rev-vdW-DF2 run on ZrCl₄ adsorption complex on clean Pt(111), undissociated, 0.94 molecules/nm² finished: shortest bond from adsorbate Zr to surface Pt = 2.54 Å